4-layer MoSe₂ nanosheet with AbA–BcB–CbC–AcA interlayer registry, sites lettered from the bottom, anions in capitals by rev-vdW-DF2 (remark: not checked against measurements) → valence band maximum with respect to the top-surface vacuum level -5.198 eV, E_CBM w.r.t. the vacuum above the top surface -4.260 eV
5-layer WSe₂ with AbA BcB AbA BaB AcA stacking, sites lettered from the bottom, anions in capitals by r2SCAN+rVV10 (remark: not checked against measurements) → valence band maximum at the Γ point with respect to the top-surface vacuum level -5.098 eV, fraction of the VBM probability density in layer 1 from the bottom 8 %, fraction of the VBM probability density in layer 2 from the bottom 33 %, fraction of the VBM probability density in layer 3 from the bottom 35 %, fraction of the VBM probability density in layer 4 from the bottom 20 %, fraction of the VBM probability density in layer 5 from the bottom 5 %